DFT results

r2SCAN+rVV10 predicts that triclinic C₁₂H₁₀Br₂O₃ [P1̄] has a calculated bandgap energy of 3.07 eV.
HSE06 gives Y2Au5F21 [P2/c] a calculated bandgap energy of 4.15 eV.